First-principles data

compound & space group & functional & result \\
\hline
tetragonal MgCrRh$_{14}$ & P4/mmm, tetragonal & DFT-r2SCAN & EFG V$_{zz}$ (Mg) 0.08 ×10²¹ V/m²; quadrupole asymmetry parameter for magnesium 0.00; absolute value of the nuclear quadrupole coupling constant of magnesium 0.383 MHz; position of the highest-frequency peak in the magnesium NQR spectrum 0.115 MHz \\
cubic Ba$_4$LaBi$_3$O$_{12}$ & Im$\bar{3}$m, cubic & DFT-r2SCAN & real part ε$_1$ of the complex permittivity for 633 nm light 4.6; imaginary permittivity ε″ at 633 nm 2.3 \\